Simulation summary

Vacancy-assisted manganese migration in cubic ruthenium aluminide (Pm-3m, #221) (substituting for Ru, as a complex with a vacant Ru site) was studied in optB86b-vdW on r²SCAN geometries (remark: not checked against measurements; an upper bound; activation energies built on it missed their lab check), where its migration barrier in all three dimensions equals 2.20 eV and its peak energy of the highest impurity–vacancy exchange step, measured from the most strongly bound impurity–vacancy pair equals 2.16 eV.